compound & space group & case & method & remark & γ$_{surf}$ [J m⁻²] \\
\hline
Si2N2O & Cmc21 & (010) surface, 8.2 Å film & MACE-MPA-0 (machine-learned potential) & - & 1.96 \\
(001) Te surface & Pm$\bar{3}$m & 19.2 Å slab & PW91 & doubtful: it includes the strain energy of another functional's geometry & 0.14 \\
(100) Ag$_2$SrSi$_2$ surface & I4/mmm & 6.6 Å slab & SevenNet-0 (machine-learned potential) & - & 0.73 \\
(100) CuAl surface & C2/m & 17.3 Å slab & PBEsol & doubtful: it includes the strain energy of another functional's geometry & 1.09 \\